Calculated properties

With r2SCAN+rVV10, we obtain for C₄H₄Mo₂N₂O₆ (Pbca, #61) a nearest-neighbour bond length d(C–H) of 1.08 Å, a nearest-neighbour bond length d(C–N) of 1.33 Å and a nearest-neighbour bond length d(Mo–O) of 1.70 Å.